Computed values

BaBiTe3 in P4/nmm was studied in r²SCAN, from the optical spectrum, where its plasma frequency of the Drude term equals 5.55 eV.
Within r²SCAN, from the optical spectrum, MgPd2Tl in Fm-3m is found to have a plasma frequency of the Drude term of 7.44 eV.